| crystal | system | theory | remark | upper-limit log10 k (k in s⁻¹) at 300 °C with 100 Pa of N₂ as bath gas |
|---|---|---|---|---|
| gas-phase reaction Sc(Me-amd)3 → Sc(CH3NC(CH3)NCH2)(Me-amd)2 + H | Me-amd: N,N'-dimethylacetamidinate | a collision-limit estimate on r²SCAN-D4//PBE0-D3(BJ) with Lindemann falloff | not checked against measurements | -13.5 |
| gas-phase reaction Nb((CH3)3CN)(N(CH3)2)3 → Nb((CH3)3CN)(CH3NCH2)(N(CH3)2) + HN(CH3)2 | - | transition-state theory on ωB97M(2)//PBE0-D3(BJ) with Lindemann falloff | the same calculation in ωB97M-V missed its lab check on main-group rates; the saddle lies below the separated products | -2.0 |
| gas-phase reaction CH3C(CH2)CH3 → CH3C(CH2)CH2 + H | - | a collision-limit estimate on r²SCAN-D4//PBE0-D3(BJ) with Lindemann falloff | not checked against measurements | -14.4 |
| gas-phase reaction HfCpCl3 → HfCpCl2 + Cl | - | a collision-limit estimate on PBE0-D3(BJ) with Lindemann falloff | not checked against measurements | -27.5 |